DFT results

R-3m B13C2(0001) on Pmc21 InGaN2(010) [wurtzite (10-10)] by r2SCAN+rVV10 => interfacial dipole shift 0.68 eV
BaCu<sub>2</sub>S<sub>2</sub>(100) (Pnma)/SrCaGe(001) (Pnma) by r2SCAN+rVV10 => interfacial dipole shift 1.40 eV
P43212 Y2Ge2O7(100) on I41/amd ZrSiO4(100) by r2SCAN+rVV10 => interfacial dipole shift -1.37 eV
NbN(100) (Fm-3m)/Bi<sub>12</sub>GeO<sub>20</sub>(100) (I23) by r2SCAN+rVV10 => interfacial dipole shift -0.08 eV
Ti<sub>2</sub>AlN(0001) (P6<sub>3</sub>/mmc)/ZnAl<sub>2</sub>O<sub>4</sub>(111) (Fd-3m) by r2SCAN+rVV10 => interfacial dipole shift 0.71 eV
P4/nmm LaCuOS(001) on F-43m DyNiSb(100) by r2SCAN+rVV10 => interfacial dipole shift 0.62 eV
I41md NbAs(001) on P-421m BaSe3(001) by r2SCAN+rVV10 => interfacial dipole shift -0.44 eV
LaCd(100) (Pm-3m)/Cu<sub>3</sub>TaS<sub>4</sub>(100) (P-43m) by r2SCAN+rVV10 => interfacial dipole shift -1.83 eV
I-4 BAsO4(100) on P63mc BeO(10-10) by r2SCAN+rVV10 => interfacial dipole shift -1.01 eV
Bi2Te2Se on HfNI by r2SCAN+rVV10 (remark: unreliable, as it has next to no gap) => dipole-induced potential step at the interface 0.091 eV
ZrSi<sub>2</sub>(001) (Cmcm)/LiNbO<sub>3</sub>(11-20) (R3c) by r2SCAN+rVV10 => interfacial dipole shift 0.23 eV
Fm-3m Rb2SnCl6(110) on Pm-3m Ca3BiN(110) by r2SCAN+rVV10 => interfacial dipole shift 2.73 eV
2D heterostructure PbI<sub>2</sub>/Bi<sub>2</sub>Te<sub>2</sub>Se by r2SCAN+rVV10 => dipole-induced potential step at the interface -0.059 eV
2D heterostructure PbI<sub>2</sub>/SbI<sub>3</sub> by r2SCAN+rVV10 => dipole-induced potential step at the interface -0.014 eV
P213 CoSi(111) on P6322 SrTa4O11(11-20) by r2SCAN+rVV10 => interfacial dipole shift 1.22 eV
2D heterostructure Bi<sub>2</sub>Te<sub>2</sub>S/GeH by r2SCAN+rVV10 (remark: unreliable, as it has next to no gap) => dipole-induced potential step at the interface 0.015 eV
2D heterostructure PbBi<sub>2</sub>Te<sub>4</sub>/BiTeBr by r2SCAN+rVV10 (remark: unreliable, as it has next to no gap) => dipole-induced potential step at the interface -0.053 eV
HfSi<sub>2</sub>(001) (Cmcm)/Si<sub>2</sub>N<sub>2</sub>O(100) (Cmc2<sub>1</sub>) by r2SCAN+rVV10 => interfacial dipole shift -0.07 eV
I4/mmm Bi2O2Te(112) on P21/c Bi2O3(010) by r2SCAN+rVV10 => interfacial dipole shift 0.67 eV
InSb(111)A (F-43m)/Sr<sub>3</sub>V<sub>2</sub>O<sub>8</sub>(0001) (R-3m) by r2SCAN+rVV10 => interfacial dipole shift 2.33 eV
SnWO<sub>4</sub>(010) (Pnna)/Rb<sub>2</sub>O(111) (Fm-3m) by r2SCAN+rVV10 => interfacial dipole shift 2.74 eV
ZnSiO<sub>3</sub>(100) (C2/c)/GaN(10-10) (P6<sub>3</sub>mc) by r2SCAN+rVV10 => interfacial dipole shift -0.55 eV
Bi<sub>2</sub>Sn<sub>2</sub>O<sub>7</sub>(110) (Fd-3m)/MgH<sub>2</sub>(100) (P4<sub>2</sub>/mnm) by r2SCAN+rVV10 => interfacial dipole shift -0.22 eV
PbTi<sub>3</sub>O<sub>7</sub>(001) (P2<sub>1</sub>/m)/AgCuS(001) (Cmcm) by r2SCAN+rVV10 => interfacial dipole shift 0.17 eV
P63/mcm Y5Ge3(0001) on I-42d SiO2(101) by r2SCAN+rVV10 => interfacial dipole shift -1.08 eV
2D heterostructure Bi<sub>2</sub>Te<sub>2</sub>Se/WS<sub>2</sub> by r2SCAN+rVV10 => dipole-induced potential step at the interface -0.027 eV
RuB<sub>2</sub>(001) (Pmmn)/LiNbO<sub>3</sub>(11-20) (R3c) by r2SCAN+rVV10 => interfacial dipole shift -1.63 eV
2D heterostructure WS<sub>2</sub>/BiTeCl by r2SCAN+rVV10 (remark: unreliable, as it has next to no gap) => dipole-induced potential step at the interface 0.003 eV
YPt<sub>2</sub>(110) (Fd-3m)/Cu<sub>3</sub>NbS<sub>4</sub>(110) (P-43m) by r2SCAN+rVV10 => interfacial dipole shift -1.61 eV
WSe<sub>2</sub>(0001) (P6<sub>3</sub>/mmc)/SnSe<sub>2</sub>(0001) (P-3m1) by r2SCAN+rVV10 => potential step due to the interface dipole -0.27 eV
CaZn<sub>2</sub>As<sub>2</sub>(0001) (P-3m1)/InN(0001)A (P6<sub>3</sub>mc) by r2SCAN+rVV10 => interfacial dipole shift 0.58 eV
Ca<sub>2</sub>Nb<sub>2</sub>O<sub>7</sub>(110) (Fd-3m)/GeSe(001) (Pnma) by r2SCAN+rVV10 => interfacial dipole shift -0.43 eV